Simulation summary

| compound | case | method | remark | passivation reaction energy (negative if exothermic) exchanging atoms with Br2 molecules (Fermi level at mid-gap of 4H-SiC) [eV] | passivation reaction energy (negative if exothermic) from HBr, releasing 1/2 H2 (Fermi level at mid-gap of 4H-SiC) [eV] |
|---|---|---|---|---|---|
| Br added to a threefold-coordinated C atom (bonded to three Si) near the interface of SiO2 with the polar surfaces of 4H-SiC | at a depth of 1.0 Å in 4H-SiC, measured from interface 2 between its C face (000-1) and SiO2 | r2SCAN meta-GGA | one site in one model; the site was built around H, so may be tight; a lower structure may be missing; not checked against measurements | 0.51 | 1.04 |